formula  space group  method  calculated E_gap [eV]
Sr2SnSe3  No. 44  HSE06  2.29
Sr4OI6  No. 186  r²SCAN+rVV10  4.39
Na5Li4Ca3O4  P-3m1  r²SCAN  0.00
K3AuSe2  R-3c  HSE06  3.14
BaHgO2  R-3m  G0W0 with spin-orbit coupling  4.56
BiInSe2  No. 123  r²SCAN+rVV10  0.00
La3PdIn5  No. 189  r²SCAN  0.00
LiBiSe2  No. 141  r²SCAN  0.72
Mg2Mo3O8  P63mc  HSE06  2.98
Li6Zn2O5  No. 12  HSE06  4.46
Na3PO4  I-42m  HSE06  5.77
Sr2SbBr  R-3m  G0W0 with spin-orbit coupling  1.85
Zn2Al3Sb3Se2  No. 5  HSE06  1.95
cubic LiZnSb  -  DD-r²SCANH with spin-orbit coupling  0.95
MgCd2Sb2  No. 164  HSE06  0.00
InGaTe5  No. 82  HSE06  1.54